Simulation summary

According to r²SCAN, La₃HfSc₂Ga₆ in Cmmm (remark: doubtful: the cell and its end members may not have kept one structure) has an energy of mixing from LaScGa2 and LaHfGa2 in the P4/mmm structure of -1.360 meV/atom.